Simulation summary

crystal	case	method	remark	result
the reaction NiCp(NO)* + H* → Ni(NO)* + CpH* on Ni-terminated δ-Ni2Si(100) (axes b < a < c)	-	RPBE//rev-vdW-DF2	the saddle is only one stage's, and another may be higher; DFT didn't follow the whole path	activation energy relative to the separately adsorbed reactants 0.61 eV
gaseous SnH3(NiPr2)	name: (diisopropylamido)trihydridotin	ωB97X-D3(BJ)	-	largest angle subtended at Sn by H and N 112 °
CH3C(C)OH adsorbed on Ru(0001)	-	r²SCAN+rVV10//rev-vdW-DF2	the same calculation in rev-vdW-DF2 missed its lab check	E_form (ref. CH₄(g), H₂O(g), H₂(g)) 2.42 eV
amorphous In-Ga-Zn-O (In:Ga:Zn = 2:1:1)	Zn atom (bonded to 4 O; 2.68 Å from the defect) at an O vacancy (charge +2; the missing O was bonded to 1 In, 1 Ga and 2 Zn; nearest metals Zn at 1.9 Å, Ga at 2.0 Å, In at 2.0 Å, Zn at 2.7 Å and Zn at 3.7 Å)	LAK on r²SCAN geometries	such values missed their lab check; a learned potential made the glass; includes a lasting rearrangement of the glass; the sign means little, as η is near 1	⁶⁷Zn quadrupole coupling constant (C_Q) 20.8 MHz